| crystal | case | functional | remark | nuclear quadrupole coupling constant C_Q of ¹⁷O [MHz] |
|---|---|---|---|---|
| amorphous InGaZnO4 of low density (4.75 g/cm³) | O atom (bonded to 2 Ga and 1 Zn; 2.90 Å from the defect) at an O vacancy holding one H (charge -1; as H on metal; the missing O was bonded to 2 In, 1 Ga and 1 Zn; nearest metals Ga at 1.7 Å, Zn at 2.6 Å, In at 2.6 Å, In at 3.0 Å and Zn at 3.4 Å) | LAK on r²SCAN geometries | such values missed their lab check; a learned potential made the glass; it may ionize in a larger cell; metals trap two of the electrons, and in HSE06 such forms are almost never as stable as charge +1; includes a lasting rearrangement of the glass | 4.99 |